Simulation summary

| compound | space group | theory | remark | formation energy from the elements [eV atom⁻¹] |
|---|---|---|---|---|
| LaIrRhSb2 | No. 129 | vdW-DF-cx | doubtful: it includes the strain energy of another functional's geometry | -0.65 |
| HfNb3C2N2 | No. 8 | OFR2 | doubtful: it includes the strain energy of another functional's geometry | -1.12 |
| Ba4AlIn3Sn4H4 | No. 156 | DFT-r2SCAN | - | -0.60 |
| PdPt2F9 | P321 | r²SCAN-L | doubtful: it includes the strain energy of another functional's geometry | -1.28 |
| U2N2Te | No. 139 | DFT-r2SCAN | doubtful: it includes the strain energy of another functional's geometry | -1.70 |
| BaBF5 | No. 31 | r²SCAN+SOC | doubtful: it includes the strain energy of another functional's geometry | -3.65 |
| Ag4Zn8Ga | No. 25 | DFT-r2SCAN | - | 0.01 |
| Ta2W2C3Si | C2/m | DFT-PBEsol | - | -0.08 |